Calculations on GaBNSb [P3m1] with DFT (LDA) yield a calculated band gap of 0.00 eV.
With HSE03, we obtain for ScAl$_3$O$_6$ [R3] (under uniaxial strain of +1.2% in the [0001] direction) a calculated band gap of 6.99 eV.
With HSE06@PBE, we obtain for MgCdHg$_3$ZnTe$_6$ [P1] a calculated band gap of 0.92 eV.
With GW (G₀W₀@PBE), we obtain for SnSi$_3$C$_4$ [P$\bar{4}$3m] (at 12 GPa) a calculated band gap of 2.51 eV.